{"compound": "3C-SiC", "system": "Ni_{Si} center, 3C polytype, charge 0, spin 1, about Cs symmetry, nucleus: Si with 4 C at 1.88 to 1.90 Å, 3.09 Å from the atom with the most spin", "method": "HSE", "remark": "the isotropic part lacks core polarization", "weakest principal silicon-29 hyperfine coupling [MHz]": -7.09, "²⁹Si hyperfine parameter A_2 (principal values ordered by magnitude) [MHz]": -7.73, "²⁹Si principal hyperfine coupling constant of largest magnitude [MHz]": -8.28}